First-principles data

* Ag2GeO3 (silver metagermanate) (space group Imm2, #44): GGA-PBEsol volume 14 Å^3/atom
* AlGa6La (space group P4/mmm, #123), +3% [110] uniaxial strain, lateral dimensions fixed: PET-OMat-S (machine-learned potential) E_strain 4.117 meV atom⁻¹, σ (uniaxial, tension positive) 2.082 GPa